{"compound": "La4Ir2F", "space_group": "Fd-3m, no. 227", "method": "r2SCAN", "quadrupole coupling size (Ir) [MHz]": 18.3, "highest NQR line (Ir) [MHz]": 9.16}
{"compound": "rhombohedral lanthanum aluminum oxide", "system": "defect pair of nitrogen on the oxygen site and strontium on the lanthanum site (NO–SrLa)", "method": "HSE06", "remark": "N_O–Sr_La(+6) may not be converged; shallow levels aren't counted", "highest stable charge [e]": 6}
{"compound": "C11H15ClN4O2", "space_group": "P-1, no. 2", "method": "r2SCAN+rVV10 shifted to the HSE06 gap", "Abbe number": 8.9}
{"compound": "AuGeTe4", "space_group": "C2/m, no. 12", "method": "r2SCAN+rVV10", "field gradient Vzz (Au) [×10²¹ V/m²]": -6.35, "field gradient's asymmetry (Au)": 0.14, "quadrupole coupling size (Au) [MHz]": 84.0, "highest NQR line (Au) [MHz]": 42.1}
{"compound": "Sb2Te3 on BiBrTe", "method": "r2SCAN+rVV10 with HSE06 band edges", "remark": "this method failed a lab check: barrier for holes", "hole barrier from the lower sheet into the upper [eV]": -0.668}
{"compound": "Ca2La2N3", "space_group": "C2/m", "method": "r2SCAN", "nearest neighbours (La–N) [Å]": 2.43, "nearest neighbours (Ca–N) [Å]": 2.48}
{"compound": "LaY2MgC", "space_group": "P4/mmm", "method": "r2SCAN", "formation energy [eV per atom]": -0.23}
{"compound": "RbHgTaBr6", "space_group": "P-31c, no. 163", "method": "r2SCAN+rVV10", "quadrupole coupling size (Hg) [MHz]": 24.9, "highest NQR line (Hg) [MHz]": 12.5}